Computed values

At the DFT-r2SCAN level, CaP3 (calcium triphosphide) [#12] shows a ΔE(VB1–VB2) of 0.67 eV.

At the r²SCAN+rVV10 level, Ca5MgTe6 [C2/m] shows a ΔE(VB1–VB2) of 0.00 eV.

According to r²SCAN+rVV10, C11H8N2 [#2] has a ΔE(VB1–VB2) of 0.01 eV.

According to DFT-r2SCAN, the tantalum platinum sulfide Ta2Pt3S8 [#55] has a ΔE(VB1–VB2) of 0.00 eV.

At the DFT-r2SCAN level, BaAg2SnF8 [P2/m] shows a ΔE(VB1–VB2) of 0.34 eV.

According to DFT-r2SCAN, PrZn2PN4 [#121] has a ΔE(VB1–VB2) of 0.56 eV.

At the DFT-r2SCAN level, the bismuth aluminum oxide Bi3Al5O12 [#230] shows a ΔE(VB1–VB2) of 0.00 eV.

At the r²SCAN+rVV10 level, the thallium dysprosium bismuth selenide Tl3DyBi2Se6 [#12] shows a ΔE(VB1–VB2) of 0.76 eV.